Compound  Case  Theory  Remark  Base-10 logarithm of the reaction rate in s⁻¹ per unoccupied site, starting from the gaseous reactant at 1 Torr and 25 °C  Base-10 logarithm of the reaction rate in s⁻¹ per unoccupied site, starting from the gaseous reactant at 1 Torr and 250 °C  Base-10 logarithm of the reaction rate in s⁻¹ per unoccupied site, starting from the gaseous reactant at 1 Torr and 600 °C  Base-10 logarithm of the first-order rate constant in s⁻¹ for reaction of the adsorbed reactant at 25 °C  Base-10 logarithm of the first-order rate constant in s⁻¹ for reaction of the adsorbed reactant at 250 °C  Base-10 logarithm of the first-order rate constant in s⁻¹ for reaction of the adsorbed reactant at 600 °C
hydroxylated α-cristobalite SiO₂(101) (4.9 OH/nm², single silanols)  etch step (*CH2)SiF(CH3)2 + HF(g) → *CH3 + SiF2(CH3)2(g) (HF breaking the last Si-C back bond), simulation cell of 1.63 nm²  transition-state theory on HSE06-D3(BJ)//r2SCAN+rVV10  r2SCAN+rVV10 missed its lab check on barriers  -18.7  -9.5  -4.5  -13.5  -2.3  3.6
(2×1)-reconstructed Ge(100) surface with each dimer atom capped by a single H  etch step (*Ge)2(*GeH)Ge(NH2) + H2O(g) → (*Ge)2Ge(NH2)(OH) + *GeH2 (H2O breaking the Ge-Ge dimer bond), simulation cell of 1.28 nm²  transition-state theory on HSE06-D3(BJ)//r2SCAN+rVV10 with a ωB97M-V cluster correction  r2SCAN+rVV10 missed its lab check on barriers  -14.1  -6.8  -2.8  -9.8  -0.2  5.0